Simulation summary

crystal, case, theory, remark, BE(O 1s) relative to E_vac of the surface prior to adsorption (single-line experimental calibration) [eV], O 1s chemical shift referenced to the substrate's own O 1s line [eV]
pristine (001) facet of m-HfO2, "surface O atom (bonded to 2 Hf, and to C of the adsorbate; 0.2 Å above the adsorbate-free surface's top heavy atom) beside intact adsorbed CO, at a coverage of 0.95/nm²", PBEsol ΔSCF on r2SCAN+rVV10 geometries, "its lab check passed, but had no case like this; the surface is metastable, as it has a lower form; a bond of the surface opens", 537.98, 1.80
α-cristobalite SiO2(101) with surface Si-H at 4.9 per square nanometre, "O atom (in C2H5O2; bonded to C, and to Si of the surface) of reacted acetic acid (turned into C2H5O2 (with H from the slab, on Si)), at a coverage of 0.61/nm²", HSE06 ΔSCF on r2SCAN+rVV10 geometries, "its lab check passed, but had no case like this; other products may be lower", 537.56, -0.07